Simulation summary

Task: estimate the G0W0@r2SCAN (with r2SCAN's spin-orbit coupling added) result for Ba₃In₂O₆ in I4/mmm.
Answer: calculated least direct gap by G0W0 with spin-orbit coupling 3.11 eV and calculated excess of the least direct gap over the band gap by G0W0 with spin-orbit coupling 0.62 eV